r²SCAN predicts that a Ga atom (bonded to 4 O; 2.94 Å from the defect) at interstitial H (charge -1; as H on metal; nearest metals In at 1.7 Å, Ga at 2.9 Å, In at 2.9 Å, Ga at 3.4 Å and Ga at 3.5 Å) in low-density a-InGaZnO4 (ρ = 5.53 g/cm³) (remark: not checked against measurements; a learned potential made the glass; usually not the lowest form at this charge; includes a lasting rearrangement of the glass; without the cell's charged background, about 0.2 eV higher per unit of positive charge; with the core hole its sign may differ) has an initial-state contribution to the Ga 1s binding energy shift from the average over Ga atoms in the defect-free film of 0.01 eV and a defect-induced initial-state shift in the Ga 1s binding energy of the same atom of 0.21 eV.